Relaxed structures from a DFT study of Ga on As's site next to Te on As's site in GaAs (F-43m)

They can include metastable forms and reference structures, such as a clean host or a free molecule. Learned potentials proposed many of the starting structures, and made any amorphous part.

A periodic cell (As126Ga129Te, charge +1, net moment 2 μB), relaxed in r2SCAN:
256
Lattice="-11.3357 11.3357 11.3357 11.3357 -11.3357 11.3357 11.3357 11.3357 -11.3357" pbc="T T T"
Ga 11.338 8.506 -8.504
Ga 8.519 11.338 -8.49
As 12.756 7.091 -7.092
As 9.928 9.918 -7.077
As 7.096 12.749 -7.074
Ga 11.33 5.684 -5.686
Ga 8.499 8.506 -5.671
Ga 5.668 11.336 -5.667
As 7.069 4.259 -4.252
As 9.915 7.087 -4.254
As 7.084 9.919 -4.251
As 7.066 15.57 -4.253
Ga 5.654 2.841 -2.837
Ga 17.057 2.853 -2.828
Ga 8.48 5.686 -2.842
Ga 14.168 5.68 -2.831
Ga 5.662 8.509 -2.836
Ga 11.331 8.506 -2.84
Ga 2.831 11.334 -2.832
Ga 8.5 11.337 -2.835
Ga 5.657 14.159 -2.831
Ga 2.832 17.001 -2.832
As 1.416 1.419 -1.415
As 7.062 1.419 -1.415
As 18.449 1.423 -1.411
As 4.245 4.256 -1.415
As 9.892 4.271 -1.41
As 15.622 4.28 -1.428
As 1.418 7.089 -1.415
As 7.075 7.094 -1.415
As 12.752 7.093 -1.42
As 4.249 9.921 -1.415
As 9.919 9.922 -1.42
As 1.417 12.749 -1.415
As 7.084 12.752 -1.417
As 4.244 15.58 -1.416
As 1.418 18.417 -1.414
Ga 0.003 0.001 0.001
Ga 5.654 -0.003 0.007
Ga 17.056 0.006 0.017
Ga 2.833 2.835 0.001
Ga 8.482 2.828 -0.006
Ga 0.003 5.672 0
Ga 5.665 5.669 -0.001
Ga 11.34 5.681 -0.008
Ga 2.834 8.505 0.001
Ga 8.505 8.503 -0.005
Ga 0.001 11.335 0.001
Ga 5.668 11.336 0
Ga 2.831 14.164 0.003
Ga 8.501 14.168 0
Ga 0.001 17 0.003
Ga 5.654 16.994 0.005
Ga 2.83 19.835 0.003
Ga 14.293 2.952 0.117
As 1.418 -1.415 1.417
As 7.069 -1.418 1.425
As 18.446 -1.42 1.435
As -1.409 1.417 1.422
As 4.245 1.419 1.422
As 9.892 1.424 1.437
As 15.622 1.406 1.445
As 1.414 4.251 1.417
As 7.082 4.253 1.419
As 12.742 4.277 1.443
As 4.251 7.089 1.42
As 9.92 7.086 1.415
As 1.416 9.918 1.419
As 7.094 9.923 1.412
As -1.42 12.75 1.418
As 4.252 12.751 1.419
As 1.418 15.581 1.421
As -1.411 18.418 1.42
As 4.246 18.417 1.42
Ga 5.657 -2.84 2.843
Ga 2.83 0 2.838
Ga 14.168 0.003 2.846
Ga 0.003 2.834 2.838
Ga 5.665 2.833 2.835
Ga 11.34 2.826 2.847
Ga -2.832 5.671 2.837
Ga 2.838 5.662 2.828
Ga 8.507 5.665 2.831
Ga -0.008 8.504 2.83
Ga 5.685 8.497 2.825
Ga 11.34 8.504 2.831
Ga 2.833 11.333 2.834
Ga 8.518 11.336 2.824
Ga -0.006 14.165 2.835
Ga 5.67 14.167 2.832
Ga 2.833 16.998 2.836
Ga 8.48 -0.008 2.852
Ga 17.027 2.842 2.857
Ga 14.176 5.688 2.854
As 18.419 -4.25 4.249
As 15.589 -1.418 4.25
As 1.408 7.082 4.248
As -1.463 9.91 4.219
As 4.272 9.929 4.244
As 9.925 9.919 4.248
As 7.111 12.76 4.234
As -1.421 15.586 4.249
As 7.083 -4.252 4.252
As 12.756 -4.257 4.257
As 4.247 -1.416 4.255
As 9.915 -1.42 4.253
As 1.418 1.419 4.255
As 7.075 1.419 4.26
As 12.752 1.414 4.259
As -1.419 4.248 4.25
As 9.92 4.249 4.251
As 15.584 4.25 4.254
As 4.25 4.254 4.255
As 7.093 7.085 4.251
As 12.75 7.093 4.259
As 1.408 12.732 4.261
As 4.252 15.581 4.252
Ga 2.882 8.467 5.632
Ga -0.052 11.293 5.642
Ga -2.873 14.184 5.643
Ga 11.338 -5.669 5.672
Ga 16.993 -5.659 5.661
Ga 2.832 -2.834 5.67
Ga 8.499 -2.836 5.671
Ga 14.168 -2.831 5.667
Ga 0.003 0.003 5.672
Ga 5.662 -0.002 5.675
Ga 11.331 -0.005 5.672
Ga -2.83 2.834 5.675
Ga 2.833 2.835 5.671
Ga 8.505 2.829 5.669
Ga 14.171 2.834 5.673
Ga -0.009 5.664 5.67
Ga 5.684 5.659 5.663
Ga 11.34 5.665 5.67
Ga 16.997 5.666 5.671
Ga -2.855 8.491 5.658
Ga 8.513 8.501 5.667
Ga 5.708 11.347 5.65
Ga 2.841 14.146 5.66
Ga 5.669 17 5.669
As -1.464 12.74 7.05
As 7.111 -7.065 7.082
As 12.754 -7.084 7.087
As 4.253 -4.251 7.083
As 9.928 -4.243 7.084
As 15.583 -4.246 7.085
As 1.417 -1.416 7.085
As 7.084 -1.417 7.085
As 12.753 -1.416 7.085
As -1.415 1.417 7.088
As 4.249 1.419 7.087
As 9.919 1.415 7.087
As 15.581 1.41 7.085
As 7.094 4.246 7.089
As 12.753 4.248 7.086
As 1.416 4.253 7.084
As -1.465 7.05 7.077
As 4.271 7.078 7.095
As 9.925 7.082 7.085
As 15.581 7.084 7.086
As -4.261 9.915 7.081
Ga 1.393 9.907 7.076
As 7.098 9.917 7.083
As 4.331 12.794 7.071
As 1.431 15.607 7.055
Ga 3.035 11.14 8.3
Ga -0.119 14.275 8.375
Ga 11.339 -8.5 8.503
Ga 8.519 -5.655 8.503
Ga 14.166 -5.663 8.502
Ga 5.668 -2.832 8.501
Ga 11.339 -2.829 8.504
Ga 2.831 0.002 8.5
Ga 8.5 -0.001 8.503
Ga 0 2.836 8.501
Ga 5.668 2.835 8.502
Ga 11.34 2.828 8.503
Ga -2.866 5.642 8.506
Ga 2.832 5.668 8.499
Ga 8.517 5.658 8.502
Ga -5.678 8.501 8.503
Ga -0.053 8.477 8.455
Ga 5.707 8.485 8.513
Ga 11.339 8.499 8.503
Ga -8.504 11.338 8.504
Ga -2.865 11.34 8.507
Ga 8.516 11.333 8.499
As 9.927 -7.08 9.919
As 7.097 -4.24 9.915
As 4.246 -1.417 9.912
As 9.921 -1.413 9.919
As 1.418 1.42 9.915
As 7.084 1.418 9.918
As 9.927 4.243 9.921
As -1.42 4.252 9.916
As 4.251 4.253 9.917
As -4.272 7.072 9.918
As 1.406 7.095 9.897
As 7.11 7.068 9.926
As -7.091 9.918 9.921
As -1.465 9.882 9.907
As 9.926 9.918 9.92
Te 1.453 12.723 9.889
As 4.328 9.906 9.957
Ga 8.52 -8.494 11.343
Ga 5.691 -5.644 11.344
Ga 2.835 -2.828 11.336
Ga 8.506 -2.827 11.336
Ga 0.005 0.002 11.33
Ga 5.658 0.003 11.325
Ga 2.831 2.837 11.33
Ga 8.501 2.834 11.334
Ga -0.006 5.669 11.331
Ga 5.67 5.667 11.333
Ga -2.873 8.477 11.35
Ga 2.84 8.495 11.311
Ga 8.513 8.501 11.339
Ga -0.119 11.208 11.44
As 1.417 -1.415 12.75
As 7.067 -1.419 12.737
As -1.408 1.42 12.744
As 4.244 1.418 12.746
As 1.418 4.256 12.747
As 4.251 7.087 12.746
As 7.091 -7.083 12.754
As 9.917 -4.251 12.75
As 4.249 -4.247 12.751
As 7.084 4.25 12.752
As -4.252 4.25 12.751
As -1.422 7.083 12.752
As 1.431 9.889 12.772
Ga 8.471 0.004 14.145
Ga 5.661 -2.83 14.168
Ga 2.832 0.003 14.167
Ga 0.001 2.837 14.166
Ga 5.654 2.839 14.16
Ga -2.838 5.663 14.172
Ga 2.833 5.671 14.164
Ga 8.498 5.671 14.165
Ga -0.006 8.483 14.185
Ga 5.669 8.503 14.165
As 7.069 -4.257 15.58
As 4.245 -1.415 15.585
As 1.418 1.42 15.583
As 7.064 1.416 15.574
As -1.41 4.255 15.584
As 4.246 4.254 15.583
Ga 2.834 -2.828 17.009
Ga 0.003 0.002 17.001
Ga 5.658 0.001 17.003
Ga -2.822 2.838 17.002
Ga 2.83 2.837 17.001
As 1.416 -1.414 18.423
As -1.41 1.419 18.419
As 4.244 1.419 18.419

A periodic cell (As126Ga129Te, charge +1, net moment 2 μB), relaxed in HSE06:
256
Lattice="-11.3671 11.3671 11.3671 11.3671 -11.3671 11.3671 11.3671 11.3671 -11.3671" pbc="T T T"
Ga 11.369 8.529 -8.527
Ga 8.543 11.368 -8.512
As 12.791 7.11 -7.111
As 9.955 9.945 -7.096
As 7.116 12.783 -7.094
Ga 11.361 5.7 -5.702
Ga 8.522 8.528 -5.687
Ga 5.684 11.366 -5.682
As 7.089 4.27 -4.264
As 9.943 7.106 -4.266
As 7.103 9.946 -4.263
As 7.084 15.612 -4.265
Ga 5.668 2.848 -2.845
Ga 17.108 2.865 -2.833
Ga 8.504 5.701 -2.85
Ga 14.208 5.697 -2.838
Ga 5.678 8.531 -2.844
Ga 11.362 8.53 -2.847
Ga 2.839 11.365 -2.84
Ga 8.523 11.368 -2.842
Ga 5.672 14.197 -2.838
Ga 2.839 17.047 -2.839
As 1.42 1.421 -1.42
As 7.081 1.423 -1.419
As 18.501 1.427 -1.414
As 4.256 4.267 -1.419
As 9.92 4.282 -1.414
As 15.665 4.292 -1.431
As 1.422 7.108 -1.42
As 7.095 7.113 -1.419
As 12.786 7.113 -1.424
As 4.261 9.948 -1.419
As 9.946 9.948 -1.423
As 1.421 12.784 -1.419
As 7.103 12.787 -1.42
As 4.256 15.623 -1.42
As 1.421 18.467 -1.418
Ga 0.004 0 0.001
Ga 5.669 -0.004 0.007
Ga 17.107 0.008 0.022
Ga 2.84 2.84 -0.001
Ga 8.505 2.836 -0.006
Ga 0.003 5.687 -0.001
Ga 5.68 5.684 -0.001
Ga 11.371 5.697 -0.007
Ga 2.842 8.527 -0.001
Ga 8.528 8.526 -0.005
Ga -0.001 11.367 0
Ga 5.683 11.366 0
Ga 2.839 14.203 0.002
Ga 8.524 14.207 0
Ga 0.001 17.046 0.003
Ga 5.67 17.041 0.005
Ga 2.838 19.889 0.003
Ga 14.333 2.962 0.12
As 1.422 -1.42 1.421
As 7.089 -1.422 1.429
As 18.498 -1.424 1.441
As -1.413 1.42 1.425
As 4.256 1.423 1.425
As 9.92 1.428 1.44
As 1.418 4.259 1.418
As 7.101 4.264 1.422
As 12.777 4.289 1.447
As 4.262 7.107 1.423
As 9.946 7.105 1.419
As 1.419 9.945 1.42
As 7.113 9.95 1.416
As 4.263 12.786 1.423
As 1.422 15.623 1.426
As 7.103 15.628 1.419
As -1.415 18.468 1.424
As 4.258 18.468 1.424
As 15.665 1.411 1.45
Ga 5.673 -2.848 2.85
Ga 2.838 -0.001 2.846
Ga 0.003 2.84 2.845
Ga 5.68 2.841 2.842
Ga -2.841 5.686 2.844
Ga 2.846 5.673 2.831
Ga 8.529 5.681 2.839
Ga -0.008 8.526 2.831
Ga 5.7 8.52 2.832
Ga 11.37 8.527 2.839
Ga 2.839 11.364 2.838
Ga 8.541 11.367 2.832
Ga -0.007 14.205 2.843
Ga 5.685 14.206 2.84
Ga 2.841 17.045 2.844
Ga 8.504 -0.008 2.859
Ga 14.207 0.003 2.855
Ga 11.371 2.834 2.855
Ga 17.074 2.85 2.866
Ga 14.215 5.704 2.862
As -1.473 9.93 4.224
As 7.129 12.795 4.246
As 7.102 -4.265 4.263
As 12.791 -4.269 4.268
As 18.469 -4.262 4.26
As 4.259 -1.421 4.267
As 9.943 -1.424 4.264
As 15.632 -1.423 4.262
As 1.422 1.421 4.266
As 7.095 1.423 4.271
As 12.786 1.417 4.271
As -1.424 4.258 4.26
As 4.262 4.265 4.266
As 9.946 4.261 4.263
As 15.626 4.261 4.266
As 1.406 7.093 4.252
As 7.112 7.105 4.263
As 12.785 7.113 4.271
As 9.952 9.946 4.26
As 4.284 9.961 4.255
As 1.414 12.767 4.274
As -1.426 15.629 4.261
As 4.263 15.624 4.264
Ga 2.906 8.463 5.621
Ga -0.076 11.336 5.638
Ga 11.369 -5.685 5.687
Ga 17.04 -5.676 5.677
Ga 2.84 -2.842 5.686
Ga 8.522 -2.845 5.687
Ga 14.207 -2.84 5.683
Ga 0.003 0.002 5.688
Ga 5.678 -0.002 5.689
Ga 11.362 -0.006 5.688
Ga -2.838 2.84 5.691
Ga 2.842 2.841 5.685
Ga 8.528 2.837 5.684
Ga 14.209 2.841 5.69
Ga -0.008 5.673 5.685
Ga 5.7 5.674 5.678
Ga 11.37 5.681 5.685
Ga 17.042 5.681 5.687
Ga -2.869 8.514 5.673
Ga 8.537 8.524 5.682
Ga 5.725 11.38 5.67
Ga -2.88 14.223 5.659
Ga 2.849 14.188 5.679
Ga 5.685 17.047 5.684
As 7.132 -7.084 7.101
As 12.789 -7.104 7.106
As 4.265 -4.263 7.103
As 9.956 -4.254 7.103
As 15.626 -4.259 7.105
As 1.421 -1.421 7.105
As 7.104 -1.421 7.104
As 12.788 -1.42 7.105
As -1.419 1.42 7.108
As 4.261 1.422 7.106
As 9.946 1.418 7.107
As 15.624 1.413 7.104
As 1.419 4.262 7.103
As 7.113 4.258 7.108
As 12.787 4.26 7.106
As -1.475 7.063 7.089
As 4.284 7.097 7.12
As 9.952 7.101 7.104
As 15.623 7.103 7.106
As -4.275 9.943 7.101
Ga 1.403 9.946 7.108
As 7.119 9.945 7.103
As -1.469 12.777 7.075
As 4.346 12.836 7.092
As 1.435 15.65 7.076
Ga 3.058 11.187 8.341
Ga -0.115 14.315 8.402
Ga 11.371 -8.524 8.526
Ga 8.544 -5.67 8.527
Ga 14.205 -5.68 8.525
Ga 5.684 -2.84 8.525
Ga 11.37 -2.837 8.527
Ga 2.839 0.002 8.523
Ga 8.523 0 8.526
Ga -0.001 2.841 8.526
Ga 5.683 2.842 8.525
Ga 11.371 2.836 8.527
Ga -2.876 5.655 8.531
Ga 2.838 5.68 8.523
Ga 8.541 5.674 8.526
Ga -5.695 8.524 8.527
Ga -0.076 8.48 8.49
Ga 5.724 8.512 8.538
Ga 11.37 8.522 8.527
Ga -8.528 11.369 8.527
Ga -2.877 11.371 8.53
Ga 8.541 11.365 8.523
As 9.954 -7.1 9.945
As 7.116 -4.252 9.942
As 4.258 -1.421 9.939
As 9.948 -1.417 9.946
As 1.421 1.423 9.943
As 7.103 1.422 9.945
As -1.425 4.262 9.944
As 4.263 4.265 9.944
As 9.954 4.255 9.949
As -4.283 7.092 9.945
As 1.412 7.116 9.924
As -7.111 9.945 9.948
As -1.469 9.915 9.936
As 9.953 9.944 9.948
Te 1.458 12.764 9.922
As 7.129 7.088 9.953
As 4.344 9.935 9.992
Ga 2.848 8.52 11.345
Ga 8.544 -8.517 11.375
Ga 5.707 -5.66 11.376
Ga 2.842 -2.836 11.367
Ga 8.529 -2.835 11.366
Ga 0.004 0.001 11.361
Ga 5.672 0.003 11.356
Ga 2.839 2.844 11.362
Ga 8.524 2.842 11.365
Ga -0.007 5.685 11.363
Ga 5.685 5.682 11.365
Ga -2.88 8.5 11.382
Ga 8.537 8.523 11.371
Ga -0.115 11.243 11.473
As 7.11 -7.103 12.79
As 4.259 -4.259 12.787
As 9.943 -4.265 12.783
As 1.42 -1.419 12.785
As 7.085 -1.424 12.771
As -1.413 1.423 12.78
As 4.256 1.422 12.781
As 9.943 1.418 12.788
As 1.422 4.267 12.781
As 7.103 4.261 12.787
As -1.426 7.103 12.787
As 4.262 7.106 12.781
As 1.435 9.918 12.808
Ga 5.675 -2.838 14.207
Ga 2.839 0.003 14.206
Ga 8.492 0.005 14.181
Ga 0.001 2.845 14.204
Ga 5.67 2.846 14.199
Ga -2.846 5.679 14.211
Ga 2.841 5.686 14.203
Ga 8.521 5.685 14.204
Ga -0.006 8.507 14.225
Ga 5.684 8.526 14.204
As 7.086 -4.271 15.622
As 4.256 -1.419 15.628
As 1.421 1.424 15.626
As 7.084 1.42 15.617
As -1.415 4.266 15.627
As 4.258 4.266 15.626
Ga 0.003 0.001 17.048
Ga 5.672 0.001 17.05
Ga -2.83 2.845 17.049
Ga 2.838 2.845 17.048
Ga 2.841 -2.836 17.056
As 1.42 -1.418 18.474
As -1.414 1.423 18.47
As 4.256 1.423 18.47

A periodic cell (As126Ga129Te, charge +1), relaxed in HSE06:
256
Lattice="-11.3671 11.3671 11.3671 11.3671 -11.3671 11.3671 11.3671 11.3671 -11.3671" pbc="T T T"
As 9.915 9.92 -7.118
Ga 8.505 8.505 -5.676
Ga 14.206 8.517 -5.695
Ga 8.471 14.203 -5.66
Ga 11.25 11.27 -5.586
As 12.786 4.264 -4.264
As 4.264 7.103 -4.263
As 9.946 7.102 -4.263
As 7.098 9.943 -4.259
As 9.915 12.802 -4.237
As 7.079 15.633 -4.241
Ga 2.876 5.64 -2.859
Ga 11.366 2.844 -2.842
Ga 8.526 5.681 -2.841
Ga 14.203 5.685 -2.845
Ga 5.684 8.519 -2.835
Ga 11.36 8.514 -2.83
Ga 2.841 11.368 -2.833
Ga 8.505 11.359 -2.821
Ga 5.666 14.208 -2.828
As 4.314 4.242 -1.457
As 12.784 1.429 -1.414
As 9.947 4.263 -1.421
As 15.621 4.265 -1.423
As 1.478 7.09 -1.406
As 7.108 7.103 -1.419
As 12.787 7.101 -1.417
As 4.264 9.947 -1.42
As 9.946 9.946 -1.418
As 1.42 12.79 -1.419
As 7.094 12.792 -1.412
As 4.254 15.632 -1.413
Ga 2.823 2.856 -0.088
Ga 11.366 0.001 0.001
Ga 8.527 2.841 -0.001
Ga 14.202 2.845 0.003
Ga 19.827 2.806 0.004
Ga 5.681 5.685 -0.001
Ga 11.363 5.68 0.003
Ga 17.033 5.685 -0.002
Ga 2.876 8.543 0.044
Ga 8.526 8.525 0.003
Ga 14.203 8.529 -0.002
Ga 0.004 11.375 0.005
Ga 5.683 11.368 0.009
Ga 2.84 14.209 0.005
Ga 0.004 17.052 0.003
Ga 2.85 19.878 -0.022
As 12.785 -1.42 1.423
As 4.299 1.44 1.357
As 9.947 1.42 1.421
As 15.62 1.418 1.421
As 21.233 1.367 1.398
As 7.107 4.266 1.418
As 12.783 4.26 1.424
As 18.447 4.262 1.422
As 4.314 7.141 1.442
As 9.947 7.104 1.421
As 15.621 7.107 1.419
As 1.426 9.96 1.426
As 7.127 9.967 1.42
As -1.418 12.79 1.422
As 4.263 12.791 1.423
As 1.423 15.631 1.422
As -1.421 18.473 1.42
As 1.409 21.296 1.389
Ga 1.623 4.145 1.538
As -1.445 7.122 1.487
Ga -0.256 3.071 2.612
Ga 2.967 -0.094 2.701
Ga 8.53 -0.002 2.839
Ga 14.202 -0.003 2.845
Ga 19.838 -0.024 2.848
Ga 5.686 2.847 2.837
Ga 11.364 2.837 2.846
Ga 17.029 2.837 2.846
Ga 8.527 5.684 2.842
Ga 14.202 5.68 2.839
Ga 2.823 5.771 2.827
Ga 11.366 8.525 2.84
Ga 5.719 8.557 2.848
Ga -2.839 11.374 2.843
Ga 8.539 11.381 2.842
Ga 0.006 14.211 2.84
Ga 5.687 14.21 2.841
Ga 2.849 17.049 2.838
Ga -2.841 17.05 2.841
Ga 0.006 19.882 2.841
Ga 0.034 8.555 2.876
Ga 2.852 11.375 2.853
Te 1.386 1.487 4.197
As 4.299 4.327 4.244
As 4.285 -1.433 4.265
As 9.949 -1.424 4.265
As 15.622 -1.426 4.264
As 7.111 1.428 4.256
As 12.785 1.415 4.269
As 18.446 1.414 4.269
As -1.501 4.285 4.316
As 9.947 4.262 4.263
As 15.62 4.263 4.265
As 7.125 7.12 4.265
As 12.784 7.098 4.255
As 1.442 7.153 4.305
As -1.426 9.954 4.267
As 4.273 9.954 4.269
As 9.951 9.951 4.26
As -4.26 12.79 4.259
As 1.421 12.79 4.262
As 7.107 12.791 4.261
As -1.414 15.631 4.253
As 4.264 15.629 4.262
As 1.422 18.465 4.26
Ga 5.681 -5.68 5.679
Ga 14.208 -2.851 5.683
Ga 8.528 -2.841 5.683
Ga 5.701 0.01 5.674
Ga 11.364 -0.006 5.689
Ga 17.033 -0.009 5.692
Ga 8.53 2.845 5.686
Ga 14.202 2.839 5.687
Ga -0.001 5.71 5.67
Ga 5.718 5.708 5.696
Ga 11.366 5.683 5.683
Ga 17.036 5.682 5.69
Ga -2.843 8.528 5.688
Ga 8.538 8.534 5.687
Ga 14.206 8.513 5.67
Ga 2.852 8.562 5.718
Ga 0.005 11.372 5.687
Ga 5.688 11.375 5.686
Ga -2.828 14.209 5.67
Ga 2.838 14.211 5.681
Ga -5.684 17.042 5.683
Ga -0.002 17.048 5.684
Ga 2.967 2.983 5.777
As 4.262 -4.26 7.103
As 9.952 -4.271 7.108
As 1.432 -1.434 7.117
As 7.106 -1.421 7.104
As 12.795 -1.428 7.112
As 4.285 1.419 7.117
As 9.949 1.419 7.108
As 15.622 1.42 7.11
As 1.409 4.295 7.122
As 7.119 4.266 7.113
As 12.785 4.261 7.104
As -1.423 7.107 7.108
As 4.273 7.113 7.11
As 9.95 7.104 7.106
As 15.623 7.105 7.105
As -4.261 9.948 7.103
As 7.106 9.948 7.103
As 12.787 9.927 7.084
As 1.42 9.967 7.124
As -7.094 12.781 7.097
As -1.416 12.791 7.099
As 4.254 12.79 7.1
As 9.941 12.783 7.097
As -4.24 15.63 7.084
As 7.096 15.621 7.098
Ga 8.504 -5.679 8.507
Ga 5.681 -2.837 8.521
Ga 11.364 -2.841 8.525
Ga 2.839 0.011 8.533
Ga 8.528 0 8.524
Ga 0.006 2.843 8.536
Ga 11.368 2.844 8.528
Ga 5.704 2.85 8.538
Ga -2.843 5.683 8.526
Ga 2.85 5.706 8.54
Ga 8.535 5.688 8.533
Ga 14.206 5.679 8.522
Ga -5.678 8.519 8.52
Ga 0.001 8.53 8.527
Ga 5.689 8.531 8.532
Ga 11.368 8.524 8.521
Ga -2.829 11.364 8.517
Ga 2.839 11.381 8.538
Ga 8.524 11.363 8.522
Ga -5.648 14.202 8.493
Ga 5.663 14.21 8.517
As 9.922 -7.17 9.929
As 7.101 -4.266 9.95
As 4.262 -1.419 9.944
As -1.421 4.264 9.945
As 4.266 4.265 9.946
As -4.26 7.102 9.946
As 7.107 7.105 9.948
As 12.786 7.098 9.939
As -7.095 9.94 9.937
As -1.417 9.945 9.946
As 4.256 9.945 9.946
As 9.944 9.943 9.944
As -4.242 12.786 9.931
As 7.074 12.776 9.924
As 9.952 -1.425 9.955
As 1.422 1.424 9.953
As 7.115 1.419 9.953
As 9.951 4.263 9.951
As 1.419 7.112 9.952
Ga 11.106 -5.465 11.149
Ga -5.65 11.355 11.343
Ga 8.504 -2.823 11.363
Ga -0.002 0 11.37
Ga 5.681 0.005 11.364
Ga -2.841 2.843 11.368
Ga 2.849 2.846 11.369
Ga 8.531 2.846 11.371
Ga -5.681 5.682 11.365
Ga 0.004 5.681 11.366
Ga 5.686 5.686 11.369
Ga -2.832 8.518 11.363
Ga 2.839 8.528 11.372
Ga 8.524 8.525 11.368
Ga 5.669 11.36 11.369
As 1.419 -1.419 12.787
As 7.096 -1.414 12.797
As -1.414 1.43 12.786
As 4.264 1.421 12.789
As -4.261 4.264 12.787
As 1.423 4.262 12.786
As 7.106 4.264 12.787
As -7.101 7.105 12.786
As -1.416 7.1 12.787
As 4.254 7.097 12.786
As -4.248 9.938 12.785
As 7.078 9.925 12.785
Ga 8.46 -5.688 14.244
Ga 5.663 -2.834 14.208
Ga 2.838 0.003 14.206
Ga 0.006 2.844 14.207
Ga 5.687 2.843 14.207
Ga -2.836 5.679 14.205
Ga 2.84 5.679 14.208
Ga -5.663 8.512 14.2
Ga 0.001 8.523 14.207
Ga 5.666 8.511 14.21
As 7.074 -4.24 15.642
As 4.254 -1.416 15.628
As 1.421 1.422 15.627
As -1.418 4.261 15.627
As 4.263 4.26 15.627
As -4.253 7.098 15.632
As 1.42 7.102 15.628
As 7.094 7.096 15.626
Ga 0.005 -0.003 17.045
Ga 5.688 -0.002 17.043
Ga -2.839 2.84 17.044
Ga 2.852 2.831 17.043
Ga 0.004 5.679 17.043
As 1.426 4.257 18.458
Ga 2.852 -0.034 19.856
Ga 0.034 2.808 19.863
As 1.442 1.379 21.265
Ga -0.001 0.014 22.708
